Simulation summary

Compound	Space group	Case	Method	Remark	Result
MnFe2PdNi2	P4mm	-	HSEsol	doubtful: it relaxed to a cell whose proportions differ from the given one's by over 8%	calculated band gap 0.00 eV
GeBi2Se4	R-3m, #166	biaxially strained by +0.8% in the (0001) plane	PET-OMat-S (machine-learned potential)	-	strain energy 0.616 meV atom⁻¹; average of the two in-plane principal stresses (tension taken as positive) 0.452 GPa
AlGaP2Te4Se4	P1, #1	-	HISS	doubtful	directional harmonic mean hole mass ⟨1/mh*⟩⁻¹ 0.494 mₑ
KNa2YCl6	R3, #146	biaxially strained by +1.5% in the (0001) plane	MACE-MPA-0 (machine-learned potential)	-	atomic volume 30.1 Å^3/atom